Compound; Space group; Functional; Volume per atom [Å³/atom]
hexagonal MoSn2; P6222; DFT (r2SCAN); 21